First-principles data

CsNdO2 (space group R-3m), at 4 GPa by GGA-PBEsol → maximum local spin moment 2.863 μ_B